First-principles data

Within RPBE, a twin boundary on the (101̄3) plane of WC-structure WC (remark: not checked against measurements) is found to have a grain boundary energy per unit area of 2.585 J m⁻². RuCp2 adsorbed on α-cristobalite SiO2(101) with 4.9 F per nm² (intact molecule, surface coverage 0.61 nm^-2) was studied in RPA+rSE@PBEsol//r²SCAN+rVV10 (remark: not checked against measurements), where its adsorption energy (negative if bound) equals -0.41 eV. An ordered monolayer of the carboxylic acid C9H18O2 (R-COOH → RCOO* + ½ H2, R = octyl) on clean Au(111) (Γ = 4.58 molecules nm⁻², 1/cell) was studied in BEEF-vdW on rev-vdW-DF2 geometries (remark: this kind of calculation missed its lab check; such changes were mostly too negative; without the herringbone reconstruction), where its work function shift relative to the uncoated surface equals -0.62 eV. Within transition-state theory with Eckart tunneling on ωB97M-V//ωB97X-D3(BJ), the ligand redistribution TaBr₅(g) + SiCl₄(g) → TaBr₄Cl(g) + SiBrCl₃(g) (remark: not checked against measurements) is found to have a base-10 logarithm of the high-pressure-limit probability of reaction per collision at 100 °C of -18.7, a base-10 logarithm of the high-pressure-limit probability of reaction per collision at 200 °C of -15.9, a base-10 logarithm of the high-pressure-limit probability of reaction per collision at 300 °C of -14.1 and a base-10 logarithm of the high-pressure-limit probability of reaction per collision at 400 °C of -12.9. Within ωB97X-D3(BJ), the ligand redistribution B(CH₃)₃(g) + Zn(C₂H₅)₂(g) → B(CH₂CH₃)(CH₃)₂(g) + Zn(C₂H₅)(CH₃)(g) is found to have a bond length r(B–C) (reactant 1, reacting bond) of 1.58 Å, a B-C Mayer BO (reacting bond, reactant 1) of 1.19, a first reactant's Hirshfeld charge on boron of 0.20 e, a bond distance d(Zn–C) (reactant 2, reacting bond) of 1.96 Å, a Mayer bond order in reactant 2 of the Zn–C bond involved in the reaction of 0.97 and a q(Zn) (Hirshfeld, second reactant) of 0.48 e. Within r²SCAN+rVV10, the reaction Si-O + HCl → Si-Cl + H-O of one molecule with one Si-O bond in a-SiO₂ with OH:Si = 1:6 (Si₃₆O₇₅H₆ cell) (average of 3 typical bonds) (remark: barely checked against measurements; the glass is a bond-switching model; probably about 0.2 eV too low, to judge by coupled cluster on molecules; at some sites the attacked bond doesn't fully break) is found to have an activation energy relative to the molecule's lowest-energy state next to the bond of 1.80 eV. Within detailed balance with unit sticking on r²SCAN+rVV10//rev-vdW-DF2, Br* on Si-terminated tetragonal WSi₂(112) (remark: the same calculation in rev-vdW-DF2 missed its lab check on binding energies) is found to have a log10(kd/s⁻¹) for desorption at 200 °C of -22.0, a log10(kd/s⁻¹) for desorption at 300 °C of -15.8 and a log10(kd/s⁻¹) for desorption at 400 °C of -11.4. Within CCSD(T)//ωB97X-D3(BJ), dissociative electron capture by Sn(OH) to form Sn + OH⁻ in the gas phase (remark: not checked against measurements; an atom's spin-orbit lowering may be too small) is found to have a thermodynamic threshold energy at 0 K of 1.94 eV. Within r2SCAN, a Ni–S defect pair (Niᵢ–S_Si) in diamond cubic Si (Fd3̄m, #227) (net spin moment: 0 μB for charge +2, 1 μB for charge +1) (remark: other motions may carry the capture; such barriers missed their lab check, and real ones can be far lower) is found to have an Eb (Marcus), electron capture, q = +2 of 1.19 eV. An interstitial C atom (Cᵢ) in monoclinic ZrO₂ (charge +3, spin 1/2, about C1 symmetry, nucleus: Zr with 7 O at 2.03 to 2.25 Å and 1 C at 2.65 Å, 2.65 Å from the atom with the most spin) was studied in r²SCAN on HSE06 geometries (remark: this charge is never the stable one; the sign means little, as η is near 1), where its quadrupolar coupling constant of ⁹¹Zr equals -35.0 MHz. A surface Ru atom (bonded to 6 Al and 4 Ru, and to Si and I of the adsorbate; 0.3 Å above the adsorbate-free surface's top heavy atom) beside reacted SiI4 (split into ISi (on Ru) and 3 × I (on Ru)) on clean RuAl(110) slab (adsorbate coverage of 1.00 per nm²) was studied in r²SCAN on r²SCAN+rVV10 geometries (remark: other products may be lower), where its ground-state partial charge on Ru from Bader analysis equals -1.67 e and its QTAIM charge of Ru in the presence of the core hole, including the hole's charge equals -1.53 e. perovskite-type SrTiO₃ in which hafnium replaces 1 of the titanium atoms in 4 formula units ((001) film coherently strained to SrVO₃, space group P4, pseudocubic axes with a ≤ b) was studied in LDA (remark: not checked against measurements; for one orientation of the dopants), where its a equals 3.776 Å, its unit-cell edge length b equals 3.776 Å, its c equals 4.039 Å, its unit-cell volume per formula unit (V/Z) equals 57.60 Å³ and its average bond angle at anions shared by neighboring octahedra equals 165.0 °.